First-principles data

formula & symmetry & functional & result \\
\hline
LuRhGe$_{2}$ & Pnma, orthorhombic & r2SCAN & atomic volume 17.4 Å³ per atom \\
LiEuInS$_{3}$ & Cmcm, orthorhombic & r2SCAN+rVV10 & ρ$_{calc}$ 5.09 g/cc; energy relative to competing phases 69 meV/atom; atomization energy per atom 4.16 eV per atom; DOS at the Fermi level 0.16 per eV per atom \\
monoclinic dysprosium oxide & - & the free ion's multiplets & effective magnetic moment of the free f ion at 300 K 10.6 Bohr magnetons \\
GdPtGe & P-6m2 & r2SCAN & ρ$_{calc}$ 11.60 g/cc; energy relative to competing phases 41 meV/atom; atomization energy per atom 5.67 eV per atom; DOS at the Fermi level 0.49 per eV per atom \\